Calculated properties

- bare (110) face of molybdenum, reaction Mo(PhEt)2 → C16H19Mo* + H* (by C-H scission; Mo(PhEt)2 = bis(ethylbenzene)molybdenum) at a full inhibitor layer of (dimethylamino)trimethylsilane (bound by SiMe3(NMe2) → SiC5H14N* + ½ H2; 2.0 per nm²), less one molecule per cell,, at a gas pressure of 10 Pa, in a 1.54 nm² simulation cell: transition-state theory on optB88-vdW//r2SCAN+rVV10 (remark: not checked against measurements; a structure isn't fully relaxed; with estimated vibrations) log10 γ (γ = reaction probability per collision) at 250 °C 0.0
- a shorted capacitor of wurtzite Zn0.67Mg0.33O (0001) between N-ended TaN(111) electrodes, 8 cation planes thick, ordered alloy with zigzag chains of the rarer cation, rock-salt TaN strained to fit the film, abrupt single-domain model: r2SCAN+rVV10 (remark: not checked against measurements) bulk ⟨Δz⟩ (mean out-of-plane polar cation–anion offset) 0.61 Å
- gas-phase dissociative ionization e⁻ + AcOtBu → OtBu + CH3CO⁺ + 2 e⁻, parent molecule: tert-butyl acetate: r2SCAN-D4//ωB97X-D3(BJ) reaction threshold energy from thermochemistry at 0 K 11.05 eV
- elementary step BCl(ads) + H(ads) → HCl(ads) + B(ads) on Rh(111): RPBE//rev-vdW-DF2 (remark: not checked against measurements) reaction energy at infinite separation of the adsorbed species 1.89 eV
- fluorinated β-Ga$_{2}$O$_{3}$(010) with 11.6 F/nm², reaction Ga* + F* + HI(g) → GaI* + HF(g) at a top Ga atom (originally bonded to 3 F and 2 O), surface unit cell of 1.37 nm²: RPBE//r2SCAN+rVV10 (remark: not checked against measurements; the surface is metastable, as it has a lower form) reaction energy of the ligand's uptake -0.49 eV
- alpha-quartz SiO2 [P3221], Zr migration by the interstitial mechanism, path: the lowest for long-range travel along one line, charge +2: hybrid DFT (HSE06) (remark: not checked against measurements) diffusion barrier 0.38 eV, migration volume ΔV$_{m}$ = ∂E$_{m}$/∂P 9.5 Å^3
- non-crystalline InGaZnO$_{4}$, O atom (bonded to 2 In and 1 Ga; to 2 In and 2 Ga without the defect; 3.56 Å from the defect) at an O vacancy (charge +2; the missing O was bonded to 1 In, 2 Ga and 1 Zn; nearest metals In at 2.3 Å, Zn at 2.3 Å, Ga at 2.4 Å, Ga at 2.7 Å and Ga at 2.9 Å): HSE06 on r2SCAN geometries (remark: such values missed their lab check; a learned potential made the glass; includes a lasting rearrangement of the glass) nuclear quadrupole coupling constant C_Q of ¹⁷O 4.13 MHz
- CCHCH(O)CHCC* + O* → CCHCH(O)CCC* + OH* on Ru(10$\bar{1}$1): rev-vdW-DF2 (remark: not checked against measurements) reaction energy at infinite separation of the adsorbed species 0.94 eV
- gaseous acac, name: the neutral radical of the acetylacetonato ligand: ωB97M-V//ωB97X-D3(BJ) E(cation, rearranged minimum) − E(cation, neutral geometry) -1.51 eV, ΔE for anion relaxation from the neutral equilibrium structure -0.27 eV
- gaseous TiH4, name: titanium tetrahydride: binary-encounter-Bethe (BEB) theory on Hartree-Fock orbitals with an ωB97M-V threshold (remark: not checked against measurements; Hartree-Fock's electronic state may differ from DFT's) 100 eV total electron ionisation (EI) cross-section 5.65 Å², 200 eV total electron ionisation (EI) cross-section 4.37 Å², 500 eV total electron ionisation (EI) cross-section 2.53 Å², 1000 eV total electron ionisation (EI) cross-section 1.53 Å²
- monoclinic HfO2 [P21/c], C on O's site next to interstitial H, on the O site with 3 Hf neighbours at a mean 2.08 Å, net spin 1 μB at charge +2 and 0 μB at charge +1: hybrid DFT (HSE06) (remark: it has rearranged away from the named sites; one charge is never the lowest (negative U); such energies were too low in their lab check) photon energy of vertical emission on electron capture at charge +2, if radiative 2.15 eV, vertical electron photoionization energy of the defect in charge state +1 4.43 eV
- gas-phase cleavage of FeCl(CO)$_{2}$⁺ into FeCl(CO) and CO with charge retention on CO: ωB97M-V//ωB97X-D3(BJ) (remark: not checked against measurements) dissociation energy (T = 0 K) 7.27 eV
- amorphous phase of In-Ga-Zn-O with 1:1:2 cation stoichiometry, O atom (neighbours Ga at 1.80 Å (which has 4 O), Ga at 2.06 Å (6 O), In at 2.11 Å (5 O); 3.51 Å from the defect) at an O vacancy (charge 0; the missing O was bonded to 1 In, 1 Ga and 2 Zn; nearest metals Zn at 1.6 Å, Zn at 1.7 Å, In at 2.1 Å, Ga at 2.9 Å and Ga at 3.7 Å): r2SCAN with a full core hole (remark: such values missed their lab check; a learned potential made the glass; includes a lasting rearrangement of the glass) shift in the O K-edge absorption threshold with respect to the same atom without the defect -0.35 eV, shift of the intensity-weighted mean energy of the O K-edge absorption vs. the same atom with the defect absent -0.26 eV
- gas-phase reaction Al(CH3CH(CH2)CH3)2(acac) → Al(CH3CH(CH2)CH3)(acac)(CH3) + CH3CHCH2, acac: acetylacetonate: optB88-vdW//PBE0-D3(BJ) (remark: not checked against measurements) reaction enthalpy at 298 K 73.2 kJ/mol
- moly disilicide [I4/mmm], W$_\text{Si}$ center: PBEsol on r2SCAN geometries (remark: not checked against measurements; may not be converged with the cell's size) solution energy of W relative to bulk W and bulk Si 3.79 eV
- B1 magnesium monoxide, Fe$_\text{i}$ center, net charge: +2, number of unpaired electrons: 4: HSE06 (partly with r2SCAN force constants) + T-matrix (remark: not checked against measurements; the defect's scattering is probably a little low; a weak resonance can come from the cell's size; leaves out scattering by the defect's spin or reorientation) ν$_{res}$ for phonon scattering 1.7 THz